Simulation summary

Crystal  System  Theory  Shortest bond from adsorbate O to surface Zr [Å]  Shortest hydrogen bond (O-H···O, from the adsorbate's H to the acceptor) [Å]  Largest change in C-O bond length on adsorption [Å]  Largest change in O-H bond length on adsorption [Å]  Largest change in C-H bond length on adsorption [Å]
MeOH adsorbed on fluorinated monoclinic ZrO2(001), with 7.5 bridging F per nm²  coverage 0.93 per nm², intact  r2SCAN+rVV10  2.28  1.96  0.022  0.020  -0.006